scandium niobium sulfide (ScNbS4) (I-4, #82)
functional: PBEsol
hole effective mass mh* harmonically averaged over directions: 1.966 mₑ
shear modulus (VRH average): 5.26 GPa
E_Hill: 13.52 GPa
C11: 16.19 GPa
C12: 2.86 GPa

lead calcium zirconium oxide (PbCaZr2O6) (I-42m, #121)
functional: PBE
hole effective mass mh* harmonically averaged over directions: 1.418 mₑ